{"compound": "CoAuZn2", "space_group": "P4/mmm", "system": "(110) surface, 4.4 Å film", "method": "DFT-PBE", "mean distance to the nearest neighbour [Å]": 2.500, "distance between the film's outermost nuclei [Å]": 2.745, "shortest distance between two atoms [Å]": 2.455}
{"compound": "Al₂GaAs₃", "space_group": "I4̄m2", "system": "(100) surface, t_film = 6.0 Å", "method": "DFT-PBEsol", "mean distance to the nearest neighbour [Å]": 2.452, "distance between the film's outermost nuclei [Å]": 4.518, "shortest distance between two atoms [Å]": 2.434}